First-principles data

According to r²SCAN+rVV10, trigonal Si3N4(10-10) with a CaTiO3(001) overlayer has an ideal work of separation (W_sep) of 3.55 J m⁻², a shortest interfacial contact distance of 1.65 Å and an interface dipole (ID) of -3.39 eV.

At the r²SCAN with HSE06 band edges level, Sc3Si5 on AlAs(001) (remark: this method failed a lab check: a barrier's change between two contacts on one III–V crystal; this method failed a lab check: a barrier's change between two nitrides or other such compounds on Si or Ge) shows an electron Schottky barrier of 0.718 eV and a hole Schottky barrier of 1.27 eV.

According to r²SCAN+rVV10 with HSE06 band edges, a film of Sb(0001) on SnO2(110) (rutile type) has an electron Schottky barrier of -0.567 eV.

According to r²SCAN+rVV10, rhombohedral Al2O3(11-23) with a PtCoO2(0001) overlayer, fit 2 (remark: this method failed a lab check: work of separation) has an ideal work of separation (W_sep) of 2.91 J m⁻².

According to a dielectric-dependent hybrid + SOC, a β-Al0.5In0.25Ga1.25O3/β-Al1.25In0.5Ga0.25O3 heterostructure on β-Al1.25In0.5Ga0.25O3(010) has an electron barrier from β-Al0.5In0.25Ga1.25O3 into β-Al1.25In0.5Ga0.25O3 of 0.205 eV, a calculated band gap Eg of β-Al0.5In0.25Ga1.25O3 of 5.13 eV and a calculated band gap Eg of β-Al1.25In0.5Ga0.25O3 of 5.59 eV.

At the r²SCAN+rVV10 level, SnF3(100) with a NaBr(110) overlayer, fit 2 shows an ideal work of separation (W_sep) of 0.492 J m⁻², a shortest interfacial contact distance of 2.35 Å and an interface dipole (ID) of -1.21 eV.

At the HSE06 with r²SCAN's spin-orbit shift level, 1L-PtTeSe/1L-PdS2 shows a calculated band gap Eg of PdS2 of 2.21 eV and a calculated band gap Eg of PtTeSe of 1.13 eV.

According to r²SCAN+rVV10, La2Hf2O7(110) with a MgS(100) overlayer has an ideal work of separation (W_sep) of 0.944 J m⁻², a shortest interfacial contact distance of 2.01 Å and an interface dipole (ID) of 1.28 eV.

According to DFT (r2SCAN), YO (R-3m) has a B0 of 113 GPa.

According to HSE06 + SOC, an AlxGa1−xN (x = 0.375)/InxGa1−xN (x = 0.25) heterostructure on Al0.0625Ga0.9375N(10−10) has an electron barrier from Al0.375Ga0.625N into In0.25Ga0.75N of -0.963 eV, a calculated band gap Eg of Al0.375Ga0.625N of 3.86 eV and a calculated band gap Eg of In0.25Ga0.75N of 2.44 eV.

At the r²SCAN+rVV10 level, CaSe(100) with a Co2Si(001) overlayer shows a shortest interfacial contact distance of 2.47 Å and an interface dipole (ID) of 1.65 eV.

At the r²SCAN+rVV10 with HSE06 band edges level, a film of Ir(001) on In2O3(0001) (corundum structure) shows an electron Schottky barrier of -0.235 eV.

At the r²SCAN+rVV10 with HSE06 band edges level, a RbMnF3(100)/t-ZrO2(001) heterostructure shows a hole barrier from RbMnF3 into ZrO2 of 1.49 eV and an electron barrier from ZrO2 into RbMnF3 of 1.28 eV.

At the DFT (r2SCAN) level, YGe on Ge(110) shows an interface energy of 0.744 J m⁻².

According to r²SCAN+rVV10, 1L-SnS2/1L-HfS3 has an interlayer binding energy of 14.5 meV/Å^2, an interlayer spacing of 3.40 Å and an interfacial dipole shift of 0.0603 eV.

At the r²SCAN+rVV10 level, KSmS2(10-14) with a TlBr(110) overlayer shows an ideal work of separation (W_sep) of 0.538 J m⁻², a shortest interfacial contact distance of 2.94 Å and an interface dipole (ID) of 0.524 eV.

According to r²SCAN+rVV10, MnSb(10-10) with an Al(110) overlayer, fit 2 has an ideal work of separation (W_sep) of 1.47 J m⁻², a shortest interfacial contact distance of 2.69 Å and an interfacial contact potential of -0.378 eV.

According to r²SCAN+rVV10, MgO(100) with a FeAl3Si2(001) overlayer, fit 2 has a shortest interfacial contact distance of 1.84 Å and an interface dipole (ID) of 2.28 eV.

According to r²SCAN+rVV10 with HSE06 band edges, Ti5Si4(100)/Li2S(111) (remark: this method failed a lab check: a barrier's change between two metals on one substrate) has an electron Schottky barrier of 1.18 eV and a hole Schottky barrier of 3.14 eV.

At the r²SCAN+rVV10 with HSE06 band edges level, Pnma Ni2Si(001) on R-3c GaF3(10-14) (remark: this method failed a lab check: a barrier's change between two metals on one substrate) shows an electron Schottky barrier of 2.28 eV and a hole Schottky barrier of 5.48 eV.

According to r²SCAN+rVV10 with HSE06 band edges, P63/mmc Ru(0001) on P63/m Si3N4(10-10) (remark: this method failed a lab check: a barrier's change between two metals on one substrate) has an electron Schottky barrier of 3.64 eV and a hole Schottky barrier of 2.15 eV.

According to DFT (r2SCAN), Na2SrLa2ZrTi2O11 (P4bm) has a net magnetization of 0.00 μB per atom.

At the r²SCAN+rVV10 level, 1L-WSe2/1L-MoSSe shows an interlayer binding energy of 17.6 meV/Å^2, an interlayer spacing of 3.54 Å and an interfacial dipole shift of -0.0185 eV.

According to r²SCAN+rVV10 with HSE06 band edges, P42/mnm SnO2(101) on R-3m MgB9N(0001) has a hole barrier from SnO2 into MgB9N of -2.35 eV and an electron barrier from MgB9N into SnO2 of -1.85 eV.

According to r²SCAN+rVV10, In4Se3(100) with a NaCl(100) overlayer has an ideal work of separation (W_sep) of 0.374 J m⁻², a shortest interfacial contact distance of 2.80 Å and an interface dipole (ID) of -1.56 eV.

According to r²SCAN+rVV10, SrAu2O4(100) with a NaBr(110) overlayer has an ideal work of separation (W_sep) of 0.947 J m⁻², a shortest interfacial contact distance of 2.17 Å and an interface dipole (ID) of -2.12 eV.

At the r²SCAN+rVV10 with HSE06 band edges level, a MgF2(100)/YTaO4(010) heterostructure shows a hole barrier from MgF2 into YTaO4 of -2.26 eV and an electron barrier from YTaO4 into MgF2 of 1.74 eV.

At the r²SCAN+rVV10 level, CaTiO3(100) with a cubic ZnS(110) overlayer shows an ideal work of separation (W_sep) of 1.12 J m⁻², a shortest interfacial contact distance of 2.01 Å and an interface dipole (ID) of 1.47 eV.

According to DFT (r2SCAN), Rh2HfIn (Fm-3m) has a calculated band gap Eg of 0.00 eV.

According to hybrid DFT (HSE06), Mg2ZnSeS2 (Cmc21) has an electron complexity factor (HSE06) of 1, a HSE06 conduction-band effective mass in the light-mass direction of 0.22 m_0, a maximum eigenvalue of the electron effective mass tensor at the HSE06 level of 0.24 m_0, a min[E_CB2(k) − E_CB1(k)] for k near the CBM (HSE06) of 1.1 eV, an assured n-type complexity factor calculated with the HSE06 hybrid functional of 1 and an assured HSE06 electron DOS effective mass of 0.23 m_0.

At the r²SCAN+rVV10 with HSE06 band edges level, Ru(0001)/monoclinic HfO2(10-1), fit 2 (remark: this method failed a lab check: a barrier's change between two metals on one substrate) shows an electron Schottky barrier of 2.44 eV and a hole Schottky barrier of 3.23 eV.

At the DFT (r2SCAN) level, AuNi on amorphous SiO2 (remark: a learned potential made the glass) shows a gate electrode EWF of 4.65 eV, an electrode work function (WF) after interface cleavage of 4.99 eV and a W_sep (unrelaxed) of 0.180 J m⁻².